DFT results

According to r2SCAN+rVV10, the band of the Si-O stretch of OH bonded to Si (mixed with the motion of the slab's own bonds; bend of OH bonded to Si; the higher in wavenumber of 2 such; 4 modes per cell) at the reacting site before the step Ga-O-H* + HfCl4 → Ga-O-HfCl3* + HCl (earlier: GaMe3 binds at O-H and loses Me as CH4, then H2O replaces the grafted group's Me with OH, releasing CH4 (twice)) on (101) surface of α-cristobalite SiO2 with 4.9 Q³ silanols/nm² (1.6 nm² cell) (remark: such values missed their lab check in r2SCAN+rVV10) has a harmonic wavenumber (intensity-weighted mean) of 970 cm-1 and a harmonic wavenumber with D in place of H of 939 cm-1.